| Crystal | Symmetry | Case | experimental value | Theory | Result |
|---|---|---|---|---|---|
| Na2GeSe3 | P21/c | - | Na2GeSe3 (monoclinic, second modification): density 3.72 g/cm³ (X-ray density) | r2SCAN+rVV10 | shear modulus μ 10.2 GPa; Young's modulus E 26.1 GPa; Poisson's coefficient ν 0.28; density 3.80 g/cm³; bulk modulus of elasticity 19.5 GPa; universal elastic anisotropy index 0.99 |
| VRu3 | P63/mmc | 99Ru Mössbauer spectrum | - | r2SCAN | Ru isomer shift δ (vs. Ru metal) 0.08 mm/s; nuclear quadrupole coupling constant of ruthenium 0.10 mm/s; electric field gradient (EFG) Vzz at ruthenium nuclei 1.23 ×10²¹ V/m²; η of the EFG at Ru 0.70 |
| orthorhombic PtSc2Si | Amm2, no. 38 | - | - | r2SCAN | Pt–Si nearest-neighbor distance 2.59 Å; Sc–Pt nearest-neighbor distance 2.80 Å; Sc–Si nearest-neighbor distance 2.81 Å |
| TlCaMnBr5 | C2/c | - | - | r2SCAN+U+rVV10 | electric field gradient (EFG) Vzz at thallium nuclei 13.9 ×10²¹ V/m²; η of the EFG at Tl 0.10; electric field gradient (EFG) Vzz at calcium nuclei -2.29 ×10²¹ V/m²; η of the EFG at Ca 0.09; abs(CQ) for Ca 2.26 MHz; highest nuclear quadrupole resonance frequency of calcium 0.483 MHz |
| tetragonal As2MnPd7 | I4/mmm, no. 139 | - | - | r2SCAN | bare Drude plasma energy 4.58 eV; smallest principal Drude plasma energy ħω_p 4.30 eV; LSPR quality factor −ε′/ε″ (λ = 633 nm) 0.19; solar absorptance of an opaque sample 40 %; visible light transmittance of a 10 nm film 25 %; hyperbolic bandwidth 0.00 eV |
| orthorhombic BaNb5O13 | Pbcm, no. 57 | - | - | r2SCAN | Ba 5d projected DOS at the Fermi level (states/eV per Ba atom) 0.009; Nb 4d projected DOS at the Fermi level (states/eV per Nb atom) 0.39; O 2p projected DOS at the Fermi level (states/eV per O atom) 0.019 |
| tetragonal CaLa3Mg2 | P4/mmm, no. 123 | - | - | r2SCAN | imaginary dielectric function ε2 (interband only) at 3 eV 7.8; imaginary dielectric function ε2 (interband only) at 5 eV 3.3 |
| orthorhombic Cr6Ir5Ru | Immm, no. 71 | - | - | r2SCAN | formation energy from the elements -0.17 eV per atom |
| hexagonal La3Ni3Sn | P6_3/m, no. 176 | - | - | r2SCAN | ρλ along the worst axis 71.2 ×10⁻¹⁶ Ω m² |
| Li4HP5O15 | P-1 | - | - | r2SCAN | average volume per atom 10.4 A^3/atom |
| hexagonal BaGe3O9Sn | P-6c2, no. 188 | - | - | r2SCAN | B/G 2.45; longitudinal wave velocity 5.76 km s⁻¹; S-wave velocity VS 2.96 km s⁻¹; average sound velocity 3.32 km s⁻¹; θD 398 K; minimum lattice thermal conductivity κ_min 1.1 W/m·K |
| Nb14WMo | Cmmm | - | - | r2SCAN | niobium 4d occupation number per atom 4.2; centre of gravity of the occupied Nb 4d states with respect to the Fermi energy -1.72 eV; tungsten 5d occupation number per atom 4.9; centre of gravity of the occupied W 5d states with respect to the Fermi energy -1.93 eV; molybdenum 4d occupation number per atom 5.3; centre of gravity of the occupied Mo 4d states with respect to the Fermi energy -1.91 eV |